First-principles data

r²SCAN run on La4CdNiO4 (space group No. 65) (remark: doubtful: the cell and its end members may not have kept one structure) finished: alloy formation enthalpy from the I4/mmm parent compounds La2CdO2 and La2NiO2 = 16.20 meV/atom